{"compound": "Fe0.75Zn0.25Ta2O6", "space_group": "P42/mnm, no. 136", "system": "statistically disordered mixed crystal", "method": "HSE06", "calculated Eg [eV]": 2.59}